Computed values

| formula | space group | method | n(0) | clamped-ion dielectric permittivity ε(∞) | n(589 nm) | Δn(λ → ∞) | birefringence at 589 nm | Abbe number | lab value |
|---|---|---|---|---|---|---|---|---|---|
| sodium hexahydroxostannate (Na2Sn(OH)6) | R-3 | r2SCAN+rVV10 shifted to the HSE06 gap | 1.58 | 2.49 | 1.59 | 0.005 | 0.011 | 55 | refractive index = 1.568 (at 589 nm, middle principal value) |